Computed values

| Crystal | Case | Theory | Remark | Thermochemical threshold energy at 0 K [eV] |
|---|---|---|---|---|
| gas-phase dissociative electron attachment e⁻ + BMeCl → BMe + Cl⁻ | - | PBE0-D3(BJ)//ωB97X-D3(BJ) | not checked against measurements | 0.85 |
| the gas-phase ion-pair formation e⁻ + Li(MeCp) → Li⁺ + MeCp⁻ + e⁻ | - | ωB97M-V//ωB97X-D3(BJ) | not checked against measurements | 7.29 |
| gas-phase dissociative ionization e⁻ + AlHMeCl → AlHCl⁺ + CH3 + 2 e⁻ | - | r2SCAN-D4//ωB97X-D3(BJ) | not checked against measurements | 10.83 |
| the gas-phase dissociative ionization e⁻ + IrF(CO) → IrF⁺ + CO + 2 e⁻ | - | ωB97M-V//ωB97X-D3(BJ) | not checked against measurements | 11.89 |
| gas-phase dissociative ionization e⁻ + SiMe3(NC4H8) → SiMe2(NC4H8) + CH3⁺ + 2 e⁻ | ligand: pyrrolidino | r2SCAN-D4//ωB97X-D3(BJ) | not checked against measurements | 13.69 |
| gas-phase dissociative ionization e⁻ + MoCl5(NHMe) → MoCl4(NHMe)⁺ + Cl + 2 e⁻ | - | B2GP-PLYP-D3(BJ)//ωB97X-D3(BJ) | not checked against measurements | 9.99 |
| the gas-phase ion-pair formation e⁻ + NiCl2(py) → NiCl(py)⁺ + Cl⁻ + e⁻ | py: pyridine | PBE0-D3(BJ)//ωB97X-D3(BJ) | not checked against measurements | 7.11 |
| dissociative attachment (e + AgBr → Ag⁻ + Br, gas phase) | - | PBE0-D3(BJ)//ωB97X-D3(BJ) | not checked against measurements; includes a large, rough spin-orbit shift | 1.64 |
| electron-induced dipolar dissociation of gaseous HCOCl into H⁻ and ClCO⁺ | - | B2GP-PLYP-D3(BJ)//ωB97X-D3(BJ) | not checked against measurements | 11.57 |
| gas-phase DI channel e⁻ + InF₂I → 2e⁻ + InFI⁺ + F | - | PBE0-D3(BJ)//ωB97X-D3(BJ) | not checked against measurements | 12.30 |
| gas-phase dissociative electron attachment e⁻ + IrMe3 → IrMe2⁻ + CH3 | - | ωB97M-V//ωB97X-D3(BJ) | not checked against measurements; a ground state's spin is unsure | 1.74 |
| ionizing collision of an electron with a free PtF molecule yielding Pt + F⁺ + 2e | - | PBE0-D3(BJ)//ωB97X-D3(BJ) | not checked against measurements; a ground state's spin is unsure | 20.86 |
| appearance of I⁺ from gaseous POI₂ under electron impact (co-products: POI + 2 e⁻) | - | ωB97M-V//ωB97X-D3(BJ) | not checked against measurements | 10.78 |
| gas-phase dissociative ionization e⁻ + Se(SiMe3) → Se + SiMe3⁺ + 2 e⁻ | - | CCSD(T)//ωB97X-D3(BJ) | not checked against measurements | 9.65 |
| gas-phase dissociative electron attachment e⁻ + SiF3(acac) → SiF3 + acac⁻ | acac: acetylacetonato | PBE0-D3(BJ)//ωB97X-D3(BJ) | not checked against measurements | 1.92 |
| gas-phase electron-impact dissociative ionization Ga(AsH₃) + e⁻ → Ga⁺ + AsH₃ + 2e⁻ | - | B2GP-PLYP-D3(BJ)//ωB97X-D3(BJ) | not checked against measurements | 6.16 |